Computed values

| Compound | Case | Functional | Remark | Result |
|---|---|---|---|---|
| RhAl film grown by thermal ALD from successive Rh(CH2CHCH2)(CO)2, AlI3 and H2 exposures, in that order, on Al/Rh-terminated RhAl(110) | doses: 10 Pa for 2 s then 100 Pa for 10 s then 100 Pa for 10 s, with 5 s purges | a mean-field microkinetic model on optB88-vdW//rev-vdW-DF2 (worse than guessing on published processes) | this model missed its lab check; the model has no sink for the precursor's carbon, so any that stays limits growth | lowest temperature of the ALD window (scanned from 50 to 400 °C) 200 °C |
| two-step thermal ALD of Rh on Rh(211) (first CpRh(CH2=CHCH=CH2), then N2H4) | doses: 10 Pa for 2 s then 100 Pa for 10 s, with 5 s purges | a mean-field microkinetic model on RPBE//rev-vdW-DF2 (worse than guessing on published processes) | this model missed its lab check; every site acts as a step edge in the model; the precursor already loosens a ligand as it lands; the model has no sink for the precursor's carbon, so any that stays limits growth | lowest temperature of the ALD window (scanned from 50 to 400 °C) 300 °C |
| Ru growth on Ru(0001) by thermal ALD with EBBDRu followed by O2 | doses: 10 Pa for 2 s then 100 Pa for 10 s, with 5 s purges, PhEt: ethylbenzene | a mean-field microkinetic model on rev-vdW-DF2 (worse than guessing on published processes) | this model missed its lab check; the precursor already loosens a ligand as it lands; the model has no sink for the precursor's carbon, so any that stays limits growth; rests on which adsorbates are assumed to crowd each other; the precursor may go on decomposing, so the real window may end far lower; the film may be impure; near this end, may be a numerical spike | lowest temperature of the ALD window (scanned from 50 to 400 °C) 300 °C |
| three-step thermal ALD of Mo on the Mo(110) surface with sequential Mo(CH2CHCHCH2)3, O3 and H2 exposures | doses: 10 Pa for 2 s then 100 Pa for 10 s then 100 Pa for 10 s, with 5 s purges | a mean-field microkinetic model on RPBE//rev-vdW-DF2 (worse than guessing on published processes) | this model missed its lab check; depends on steps whose barriers are unknown; the precursor already loosens a ligand as it lands; the model has no sink for the precursor's carbon, so any that stays limits growth; saturation is unsure, as dense layers rebuild the surface; the window has gaps | lowest temperature of the ALD window (scanned from 50 to 400 °C) 225 °C |
| Ir growth on Ir(111) by thermal ALD, half-cycle A: IrF6, half-cycle B: SiH4 | doses: 10 Pa for 2 s then 100 Pa for 10 s, with 5 s purges | a mean-field microkinetic model on r²SCAN+rVV10//rev-vdW-DF2 (worse than guessing on published processes) | this model missed its lab check; some by-products' volatility is assumed | lowest temperature of the ALD window (scanned from 50 to 400 °C) 400 °C; highest temperature of the ALD window (scanned from 50 to 400 °C) 400 °C |
| thermal ALD of RhSi on Si-terminated MnP-type RhSi(011) (axes b < a < c) from RhCp(CO)2, then SiHCl3, then H2 | doses: 10 Pa for 2 s then 100 Pa for 10 s then 100 Pa for 10 s, with 5 s purges | a mean-field microkinetic model on r²SCAN+rVV10//rev-vdW-DF2 (worse than guessing on published processes) | this model missed its lab check; the model has no sink for the precursor's carbon, so any that stays limits growth; some by-products' volatility is assumed | lowest temperature of the ALD window (scanned from 50 to 400 °C) 325 °C |
| thermally activated (plasma-free) ALD of NiSi2 on NiSi2(111) with Si termination, half-cycles in the order Ni(CH2CHCH2)2, Si3H8 | doses: 10 Pa for 2 s then 100 Pa for 10 s, with 5 s purges | a mean-field microkinetic model on rev-vdW-DF2 (worse than guessing on published processes) | this model missed its lab check; growth from the precursor alone may be false; the model has no sink for the precursor's carbon, so any that stays limits growth; saturation is unsure, as dense layers rebuild the surface; the precursor may go on decomposing, so the real window may end far lower; the film may be impure; a dose's limit may be the assumed depth at some temperatures | lowest temperature of the ALD window (scanned from 50 to 400 °C) 125 °C |
| IrSi deposition on the Si-terminated (011) face of IrSi (indexed with b < a < c) by thermal ALD with successive exposures to IrF6 and SiH3Cl | doses: 10 Pa for 2 s then 100 Pa for 10 s, with 5 s purges | a mean-field microkinetic model on r²SCAN+rVV10//rev-vdW-DF2 (worse than guessing on published processes) | this model missed its lab check; some by-products' volatility is assumed; saturation is unsure, as dense layers rebuild the surface; a dose's limit may be the assumed depth at some temperatures | lowest temperature of the ALD window (scanned from 50 to 400 °C) 250 °C; highest temperature of the ALD window (scanned from 50 to 400 °C) 275 °C |
| three-pulse thermal ALD process for TaSi2 with TaI5 first, SiH4 second and H2 third on Si-terminated TaSi2(10-12) | doses: 10 Pa for 2 s then 100 Pa for 10 s then 100 Pa for 10 s, with 5 s purges | a mean-field microkinetic model on optB88-vdW//rev-vdW-DF2 (worse than guessing on published processes) | this model missed its lab check; growth from the precursor alone may be false; some by-products' volatility is assumed; saturation is unsure, as dense layers rebuild the surface; near this end, the outcome rests on a by-product's vapour pressure, which is very unsure | lowest temperature of the ALD window (scanned from 50 to 400 °C) 225 °C; highest temperature of the ALD window (scanned from 50 to 400 °C) 250 °C |